When Ag6Si2O7 (P2/c, #13) (uniaxial strain ∥ [010]: +1.5%) is calculated with DFT (r2SCAN), the onset of strong absorption (10 per μm) is 2.196 eV, the reflectance at 589 nm is 19.00 %, the refractive index at 589 nm is 2.463, the extinction coefficient at 589 nm is 0.414, the refractive index at 193 nm is 1.883 and the extinction coefficient at 193 nm is 0.937.